{"formula": "AuCu3-type YSn3", "sg": "Pm-3m", "case": "(111) surface, 13.4 Å film", "xc": "r2SCAN meta-GGA", "remark": "doubtful", "density of states within about 0.2 eV of the Fermi level [states/eV per atom]": 0.487}